With optB88-vdW//PBE0-D3(BJ), we obtain for the gas-phase reaction Al(C2H5)I2 → Al(C2H5)I + I (remark: not checked against measurements) a reaction enthalpy at 298 K of 319.8 kJ/mol.
Calculations on the gas-phase ligand-exchange reaction Al(CH3)2Cl + BH3 → AlH(CH3)Cl + BH2CH3 with PBE0-D3(BJ)//ωB97X-D3(BJ) (remark: not checked against measurements) yield a reaction enthalpy at 298 K of -10.2 kJ/mol.
Calculations on the gas-phase reaction Al(N(CH3)2)2(CH3) → Al(N(CH3)2)(CH3) + N(CH3)2 with RPBE//PBE0-D3(BJ) (remark: not checked against measurements) yield a reaction enthalpy at 298 K of 312.5 kJ/mol.
Calculations on the gas-phase abstraction Rh(acac)(cod) + OH → Rh(CH3C(O)CHC(CH2)O)(cod) + H2O (acac: acetylacetonate, cod: 1,5-cyclooctadiene) with r2SCAN-D4//ωB97X-D3(BJ) (remark: the same calculation in ωB97M-V missed its lab check on transition metals' reaction enthalpies) yield a reaction enthalpy at 298 K of -107.5 kJ/mol.
With ωB97M-V//ωB97X-D3(BJ), we obtain for the gas-phase ligand exchange WH2Cp2 + Al(CH3)2Cl → WHCp2Cl + AlH(CH3)2 (remark: not checked against measurements) a reaction enthalpy at 298 K of 106.4 kJ/mol, a Gibbs energy of reaction at 100 °C and 1 bar of 106.0 kJ/mol, a Gibbs energy of reaction at 200 °C and 1 bar of 105.9 kJ/mol, a Gibbs energy of reaction at 300 °C and 1 bar of 105.8 kJ/mol and a Gibbs energy of reaction at 400 °C and 1 bar of 105.7 kJ/mol.
Calculations on the gas-phase reaction Zr(CH3)2Cp2 → Zr(CH2)Cp2 + CH4 with r2SCAN-D4//PBE0-D3(BJ) (remark: not checked against measurements) yield a reaction enthalpy at 298 K of 147.3 kJ/mol.
Calculations on the gas-phase reaction CH2CO → CH2 + CO with ωB97M-V//PBE0-D3(BJ) (remark: not checked against measurements) yield a reaction enthalpy at 298 K of 337.6 kJ/mol.
With ωB97M-V//PBE0-D3(BJ), we obtain for the gas-phase reaction CoBr2 + SiH4 → CoHBr + SiH3Br (remark: not checked against measurements) a reaction enthalpy at 298 K of 85.6 kJ/mol, a Gibbs energy of reaction at 298 K and 1 bar of 79 kJ/mol, a Gibbs energy of reaction at 500 K and 1 bar of 72 kJ/mol and a Gibbs energy of reaction at 700 K and 1 bar of 65 kJ/mol.
With PW6B95-D3(BJ)//ωB97X-D3(BJ), we obtain for the gas-phase reaction Hf(MeCp)2(CH3)2 + Si(OH)(NH2)3 → Hf(OSi(NH2)3)(MeCp)(CH3)2 + MeCpH (second reactant: a molecular model of a silanol on nitride; surface modeled: silicon nitride; MeCpH: 1-methylcyclopentadiene) (remark: not checked against measurements) a reaction enthalpy at 298 K of 1.9 kJ/mol.
Calculations on the gas-phase reaction of IrH(CO)3 with H2O giving the oxidative-addition product IrH2(OH)(CO)3 with PBE0-D3(BJ)//ωB97X-D3(BJ) (remark: the same calculation in ωB97M-V missed its lab check on transition metals' reaction enthalpies) yield a reaction enthalpy at 298 K of 18.1 kJ/mol.
Calculations on the gas-phase protolysis TiBr4 + CH3OH → Ti(CH3O)Br3 + HBr with PW6B95-D3(BJ)//ωB97X-D3(BJ) (remark: the same calculation in ωB97M-V missed its lab check on transition metals' reaction enthalpies) yield a reaction enthalpy at 298 K of -16.0 kJ/mol.
Calculations on the gas-phase reaction HfCp2Cl2 + NH3 → HfCp2Cl(NH2) + HCl with CCSD(T)//PBE0-D3(BJ) (remark: not checked against measurements) yield a reaction enthalpy at 298 K of 90.5 kJ/mol.
With ωB97M(2)//PBE0-D3(BJ), we obtain for the gas-phase reaction SiH3(NsBu2) + NH3 → SiH2(NH2)(NsBu2) + H2 a reaction enthalpy at 298 K of -53.0 kJ/mol.
With ωB97M-V//ωB97X-D3(BJ), we obtain for the gas-phase reaction Mo(cyclo[CH2CHCHCHCHCHCH])(CO)2 + SiH(OSiH3)3 → MoH(cyclo[CH2CHCHCHCHCHCH])(Si(OSiH3)3)(CO)2 (second reactant: a molecular model of a hydride; surface modeled: silica) (remark: not checked against measurements; the bond is only partly broken in the product) a reaction enthalpy at 298 K of -127.1 kJ/mol, a Gibbs energy of reaction at 100 °C and 1 bar of -48.2 kJ/mol, a Gibbs energy of reaction at 200 °C and 1 bar of -27.0 kJ/mol, a Gibbs energy of reaction at 300 °C and 1 bar of -6.0 kJ/mol and a Gibbs energy of reaction at 400 °C and 1 bar of 14.9 kJ/mol.
With PBE0-D3(BJ)//ωB97X-D3(BJ), we obtain for the gas-phase oxidative addition Ir(MeCp) + H2O → IrH(MeCp)(OH) (remark: the same calculation in ωB97M-V missed its lab check on transition metals' reaction enthalpies; strong spin-orbit coupling is left out) a reaction enthalpy at 298 K of -270.7 kJ/mol.
With PBE0-D3(BJ)//ωB97X-D3(BJ), we obtain for the homogeneous gas-phase protolytic reaction between InCl3 and HCOOH producing In(HCOO)Cl2 and HCl a reaction enthalpy at 298 K of 3.5 kJ/mol.